| Crystal | Symmetry | System | Theory | Remark | net magnetic moment μ [μB/atom] |
|---|---|---|---|---|---|
| MnCo3Pd | Imm2 | - | HISS | doubtful: the result may owe much to the strain of another method's geometry | 2.0 |
| PtPd3Ni4 | I4/mmm | (001) biaxial strain, ε = +3% | r2SCAN meta-GGA | - | 0.6 |
| MgFe3O4 | Pm-3m | ↑↑↓ spin order | PBEsol+SOC | - | 0.5 |
| Co2Cu | P-3m1 | - | r2SCAN meta-GGA | - | 1.2 |
| Fe2Co3PtNi2 | Cmmm | - | HISS | - | 1.8 |
| Eu3SnZnTe5 | R3m | +1.5% biaxial strain in the (0001) plane | DFT (PBEsol) | - | 2.1 |
| LaGdGeN2O2 | P3m1 | - | HSE06 hybrid DFT | - | 1.0 |
| CuSnO2 | C2/m | (010) biaxial strain, ε = -4.5% | r²SCAN+D3(BJ) | - | 0.0 |